{"compound": "Ni₄PtZr", "space_group": "F4̄3m, No. 216", "system": "at 5 GPa", "method": "MACE-MPA-0 (machine-learned potential)", "atomic volume [Å3/atom]": 13}
{"compound": "Ca₂HfSb₄Ta", "space_group": "P2/m, No. 10", "method": "HSEsol", "calculated bandgap energy [eV]": 0.0}
{"compound": "Ga₂InMn₂", "space_group": "Cmmm, No. 65", "method": "HSE06", "remark": "not the ground state; doubtful: it relaxed to a cell whose proportions differ from the given one's by over 8%", "ΔHf [eV per atom]": 0.0}
{"compound": "Ba2Al3NiGe4", "space_group": "C222", "method": "PBEsol", "mass density [g/cm3]": 5.518, "average nearest-neighbor distance [angstrom]": 2.662, "length of lattice vector a [angstrom]": 5.937, "unit cell dimension b [angstrom]": 12.03, "cell length c [angstrom]": 5.939, "Al–neighbour distance averaged over the 4 closest atoms [angstrom]": 2.580}
{"compound": "MgCd2ZnS4", "space_group": "R3m", "method": "HSE06", "atomic volume [Å3/atom]": 23}
{"compound": "Al₃IrLa", "space_group": "I4mm, No. 107", "method": "vdW-DF-C09", "atomic volume [Å3/atom]": 20}
{"compound": "Au₂InPd", "space_group": "Fm3̄m, No. 225", "method": "PBEsol", "remark": "without LO-TO splitting", "maximum zone-center phonon frequency (no LO-TO splitting) [cm-1]": 149}
{"compound": "Au₃Ni", "space_group": "I4/mmm, No. 139", "method": "HSEsol", "remark": "doubtful", "Fermi velocity averaged over the Fermi surface [10⁵ m/s]": 9.108}
{"compound": "Hf4RhAg", "space_group": "P4/mmm", "method": "PBEsol+DMFT", "maximum long-time d-shell magnetic moment in the paramagnetic phase [μ_B]": 0.078, "maximum instantaneous local moment of a d shell [μ_B]": 1.222, "mass enhancement m*/m": 1.032}
{"compound": "Sb₂Se₂Te", "space_group": "R3̄m, No. 166", "method": "sX-LDA", "calculated bandgap energy [eV]": 0.5}
{"compound": "FNdTe", "space_group": "Cmme, No. 67", "method": "SevenNet-0 (machine-learned potential)", "atomic volume [Å3/atom]": 23}
{"compound": "As₂BaCuNb", "space_group": "I4̄m2, No. 119", "method": "PBEsol", "bulk modulus B [GPa]": 70}
{"compound": "V3Si2Ge4", "space_group": "C2", "method": "r²SCAN+rVV10", "remark": "doubtful: it includes the strain energy of another functional's geometry", "mixing enthalpy with respect to P6222 VGe₂ and P6222 VSi₂ [meV per atom]": 28.42}
{"compound": "CdCu₂S₂Se₂Ti", "space_group": "Fmm2, No. 42", "method": "PBEsol", "bulk modulus B [GPa]": 75}
{"compound": "aluminum arsenate (AlAsO₄)", "space_group": "I4̄, No. 82", "method": "PBEsol", "remark": "doubtful: two programs disagree under PBEsol", "mean κ_lat (T = 300 K) [W m⁻¹ K⁻¹]": 7.719, "κ_lat ⊥ c at 300 K [W m⁻¹ K⁻¹]": 8.662, "κL along the c axis at 300 K [W m⁻¹ K⁻¹]": 5.831, "directionally averaged lattice thermal conductivity at 300 K without isotope scattering [W m⁻¹ K⁻¹]": 7.721}
{"compound": "IrSc₂", "space_group": "I4/mmm, No. 139", "method": "r2SCAN", "atomic volume [Å3/atom]": 20}
{"compound": "ordered Mg₀.₅Hg₀.₅Te", "space_group": "Amm2, No. 38", "method": "SOGGA", "ΔHf [eV per atom]": -0.4}
{"compound": "CN₂TiW₂", "space_group": "Cm, No. 8", "method": "PBEsol", "atomic volume [Å3/atom]": 10}
{"compound": "Bi₂FO₄Tl", "space_group": "C2/m, No. 12", "method": "r²SCAN+D3(BJ)-ATM", "atomic volume [Å3/atom]": 15}
{"compound": "CoSiTa₄", "space_group": "I422, No. 97", "system": "-0.8% uniaxial strain along [110]", "method": "PET-OMat-S (machine-learned potential)", "remark": "without LO-TO splitting", "maximum zone-center phonon frequency (no LO-TO splitting) [cm-1]": 413}
{"compound": "Zr5MoSi4", "space_group": "P4/m", "method": "HSE06", "ΔHf [eV per atom]": -0.9}
{"compound": "HfInMg₂", "space_group": "C2/m, No. 12", "method": "OFR2", "DOS within ~0.4 eV of EF [states/eV per atom]": 0.423}
{"compound": "ordered Ba₀.₅Sr₀.₅Mg₂Ag₃", "space_group": "P6/mmm, No. 191", "system": "+4.5% biaxial strain in the (10-10) plane", "method": "OFR2", "DOS within ~0.4 eV of EF [states/eV per atom]": 0.476}
{"compound": "ordered MoS₀.₅Te₁.₅", "space_group": "P3̄m1, No. 164", "system": "-3% biaxial strain in the (0001) plane, other dimensions held", "method": "r²SCAN+rVV10", "frequency of the lowest Γ-point optical mode (negative values denote imaginary frequencies) [cm-1]": 17.93}